- RaN (space group C2/m): r²SCAN+rVV10 volume 26.3 Å³ per atom
- Sr2GaAsN (space group P2_1/m): DFT (r2SCAN) volume 23.2 Å³ per atom
- NiPtZn2 (space group I4/mmm): DFT (r2SCAN) volume 13.0 Å³ per atom
- ScNi3Si2 (space group P6/mmm): DFT (r2SCAN) volume 12.9 Å³ per atom
- Cr3Ir7 (space group C2/m): DFT (r2SCAN) volume 13.8 Å³ per atom
- Bi2NiTiO6 (space group R3): r²SCAN+U volume 12.5 Å³ per atom
- Rb2TiF5 (space group Immm): r²SCAN+U volume 18.8 Å³ per atom
- In2Zr3OF12 (space group R-3m): DFT (r2SCAN) volume 14.3 Å³ per atom